Computed values

compound  space group  system  functional  remark  result
Sr4Bi2O  I4mm  Lu on Sr's site  a hydrogen-like model (on r²SCAN+rVV10's band mass)  a hydrogen-like estimate  defect's donor level, below the conduction-band bottom 0.01 eV; defect's deepest level, from the nearer band edge 0.01 eV
Hg1 S2 Sr1  R-3m, rhombohedral  -  HSEsol  -  formation energy -1.3 eV/atom